| formula | space group | system | functional | mass that it can give off as Te [%] |
|---|---|---|---|---|
| Al7Cr3Te14 | P-3 | species: Te, start: crystal | r²SCAN+rVV10 | 83.8 |